{"formula": "wurtzite AlN", "sg": "P63mc", "case": "Hf on Al's site next to S on N's site, charge 0, spin 1, about C3v symmetry, nucleus: Al with 4 N at 1.86 to 1.96 Å, 2.78 Å from the atom with the most spin, mean of 3 alike", "xc": "r2SCAN on HSE06 geometries", "quadrupole coupling constant CQ(²⁷Al) [MHz]": -4.21, "atomic spin population (Voronoi partitioning) [electrons]": 0.040}
{"formula": "θ-Al2O3", "sg": "C2/m, No. 12", "case": "O monovacancy complexed with an O monovacancy, charge -1, spin 1/2, on the O site with 3 Al at a mean 1.83 Å and the O site with 3 Al at a mean 1.79 Å, about C1 symmetry, nucleus: Al with 6 O at 1.84 to 2.04 Å, 5.28 Å from the atom with the most spin", "xc": "DD-PBE0 on HSE06 geometries", "quadrupole coupling constant CQ(²⁷Al) [MHz]": 3.47, "atomic spin population (Voronoi partitioning) [electrons]": 0.006}